First-principles data

In2 Pt3 Zn1 Zr3 in Amm2 by DFT (r2SCAN) -> interband imaginary permittivity ε″ at 3 eV 15, interband imaginary permittivity ε″ at 5 eV 12